Simulation summary

Within LAK on r2SCAN geometries, an O atom (bonded to 1 In and 2 Zn; 3.89 Å from the defect) at an O vacancy (charge +2; the missing O was bonded to 1 In, 1 Ga and 1 Zn; nearest metals Zn at 2.0 Å, In at 2.3 Å, Ga at 2.9 Å, Zn at 3.2 Å and Ga at 3.3 Å) in amorphous InGaZnO4 of low density (4.75 g/cm³) (remark: such values missed their lab check; a learned potential made the glass; the sign means little, as η is near 1) is found to have a quadrupole coupling C_Q of ¹⁷O of 2.65 MHz.